Computed values

We ran r2SCAN meta-GGA on a Zn atom (bonded to 5 O; 3.93 Å from the defect) at an O vacancy holding one H (charge +1; as H on metal; the missing O was bonded to 2 In, 1 Ga and 1 Zn; nearest metals Ga at 1.8 Å, Zn at 2.0 Å, In at 2.5 Å, In at 3.1 Å and In at 3.7 Å) in low-density amorphous InGaZnO₄ (5.24 g/cm³) (remark: not checked against measurements; a learned potential made the glass; without the cell's charged background, about 0.2 eV higher per unit of positive charge; with the core hole its sign may differ) and found that its initial-state Zn 1s core-level binding energy shift relative to the Zn average in the defect-free film is -0.34 eV and its change in the atom's initial-state Zn 1s binding energy on introducing the defect is -0.01 eV.